Computed values

Compound	Symmetry	System	Method	Remark	Result
SnSi3CGe3	Amm2	-	DFT (PBE)	-	DOS within ~0.2 eV of EF 0.251 states/eV per atom
InSn2N	P63/mmc	-	LAK	doubtful: the k-mesh, or the interpolation on it, may be too coarse	DOS within ~0.2 eV of EF 0.332 states/eV per atom
CuInSn2	P-6m2	-	DFT (r2SCAN)	doubtful	DOS within ~0.2 eV of EF 0.398 states/eV per atom
TiAg	P4/nmm	lattice parameters set to TiCu values	revPBE	-	DOS within ~0.2 eV of EF 0.507 states/eV per atom
TiGe2	I4/mmm	-	optB86b-vdW	-	DOS within ~0.2 eV of EF 0.915 states/eV per atom; average Fermi velocity 4.222 10⁵ m/s; ΔE (vs. Fddd phase) 172.6 meV atom⁻¹
Ag2Cu3Al3	C2/m	-	SCAN	-	DOS within ~0.2 eV of EF 0.218 states/eV per atom
Mn2HgSn	Pmmm	-	DFT (r2SCAN)	not the ground state	DOS within ~0.2 eV of EF 0.613 states/eV per atom; average Fermi velocity 4.014 10⁵ m/s; spin polarization ratio near the Fermi energy -47.54 %; maximum site-projected spin moment 3.910 μB
Hf3NbN4	R-3m	-1% biaxial strain in the (0001) plane	RPBE	doubtful	DOS within ~0.2 eV of EF 0.351 states/eV per atom